Computed values

[PET-OMAD-S (machine-learned potential)] Ta5 Ti2 (space group I4/mmm), (100) plane strained biaxially by -2.4%: strain energy = 7.705 meV/atom, ⟨σ_∥⟩ (tension positive) = -3.322 GPa
[r2SCAN] gadolinium scandate (GdScO3) (space group P63/mmc) (remark: doubtful): reciprocal of the direction-averaged inverse hole effective mass = 1.499 m_e
[HSE06] Ga4BP5 (space group R3m): cell length a = 3.740 angstrom, c-axis lattice parameter = 46.11 angstrom, volumetric mass density = 3.965 g cm⁻³, mean nearest-neighbour (NN) spacing = 2.240 angstrom, smallest first-neighbour distance of gallium = 2.320 angstrom, distance from Ga to its farthest first-shell neighbor = 2.360 angstrom
[PBEsol] Cu2CoTiSe4 (space group I-42m): ΔE_f = -0.35 eV/atom
[PBEsol] Ag1 Ta3 (space group Pm-3n): compression modulus = 201 GPa
[r2SCAN] C2 N3 Ta2 W3 (space group Amm2), (010) plane strained biaxially by -4.5% (remark: doubtful): strain energy = 130.2 meV/atom
[r2SCAN] Tl2TaSCl5 (space group I4mm): conduction-band effective mass = 1.44 m_e
[PBEsol] Sb4 Sn3 (space group P-43m), at 2 GPa: volume per atom = 31.8 Å³/atom